Compound, Symmetry, System, Method, Remark, Result
Hg₃Cs₂Se₄, Ibam, "neutral Se vacancy (V_Se), Se-rich", r²SCAN+rVV10, -, formation energy E_f 1.42 eV
Mn5Co6Ga, Cmmm, -, r2SCAN meta-GGA, -, maximum local magnetic moment 3.02 μB; saturation magnetisation μ_0M_s 1.70 T; modulus of the electron spin polarization P(E_F) 84 %; ferromagnetic stabilization energy relative to the lowest competing magnetic order 32 meV per magnetic atom
Ga₇Sr₈(1 0 0) slab, P2₁3, -, r2SCAN meta-GGA, -, surface energy γ 0.61 J m-2
Ru₅Ta₃B₂, P4/mbm, -, DFT (PBEsol), -, bulk modulus B_0 309 GPa
VW₇P₁₆O₅₆, P1̄, -, r²SCAN+U, -, bulk modulus B_0 61 GPa
Bi₂Pd₂Ba, P2₁/m, -, HSE06 with spin-orbit coupling, -, calculated band gap E_g 0.00 eV
NiCaF₆, R3̄, -, r2SCAN meta-GGA, -, crystal density 3.45 g/cm3; energy above the lowest-energy combination of other phases -95 meV/atom; atomisation energy per atom 4.15 eV atom⁻¹
Ni₅Ge₂, P6₃cm, interstitial Cl (Clᵢ), r2SCAN meta-GGA, with the framework broken, binding energy of a single interstitial Cl atom -2.09 eV